Simulation summary

compound & symmetry & experimental value & theory & result \\
\hline
AgCdAlTe3 & Cm, No. 8 & - & r2SCAN meta-GGA & density 5.41 g/cm³; energy above competing phases 19 meV/atom; cohesive energy 2.85 eV/atom \\
Li2ZrO3 & C2/m & Li2ZrO3 (C2/c): density = 4.15 g/cm³ & r2SCAN meta-GGA & density 4.12 g/cm³; energy above competing phases 34 meV/atom; cohesive energy 5.82 eV/atom \\
Th3P4-type La3Te4 & - & - & DFT (PBEsol) & density 7.13 g/cm³; energy above competing phases -17 meV/atom; states at Fermi level 0.89 per eV per atom \\
BaLaGaO4 & P2_12_12_1, No. 19 & - & r2SCAN meta-GGA & density 6.34 g/cm³; energy above competing phases -18 meV/atom; cohesive energy 5.85 eV/atom \\
Er3GaS6 & Cmc2_1, No. 36 & density = 5.83 g/cm³ (orthorhombic, X-ray density) & r2SCAN+rVV10 & density 5.79 g/cm³; energy above competing phases -6 meV/atom \\
K4MgI6 & Im-3m, No. 229 & - & r2SCAN+rVV10 & density 3.23 g/cm³; energy above competing phases 58 meV/atom; cohesive energy 2.80 eV/atom \\
NiCo2S4 & Fd-3m & - & r2SCAN meta-GGA & density 5.04 g/cm³; energy above competing phases -2 meV/atom; cohesive energy 4.24 eV/atom; states at Fermi level 0.42 per eV per atom \\
Ca3Au2Bi2 & Cmmm & - & r2SCAN+rVV10 & density 8.39 g/cm³; energy above competing phases 31 meV/atom; cohesive energy 3.62 eV/atom; states at Fermi level 0.30 per eV per atom \\
SrSi6 & Cmcm, No. 63 & - & r2SCAN meta-GGA & density 3.15 g/cm³; energy above competing phases 105 meV/atom; cohesive energy 4.33 eV/atom; states at Fermi level 0.26 per eV per atom \\
Pd4Au5 & I4/mmm & - & r2SCAN meta-GGA & density 15.96 g/cm³; energy above competing phases 9 meV/atom; cohesive energy 3.82 eV/atom; states at Fermi level 0.41 per eV per atom \\
ScFeGe & P-62m, No. 189 & - & r2SCAN meta-GGA & density 5.88 g/cm³; energy above competing phases 21 meV/atom; cohesive energy 4.76 eV/atom; states at Fermi level 0.25 per eV per atom \\
Co6(P3O10)(P2O7)2 & P2_1/m, No. 11 & - & r2SCAN+U & density 3.74 g/cm³; energy above competing phases 11 meV/atom; states at Fermi level 0.16 per eV per atom \\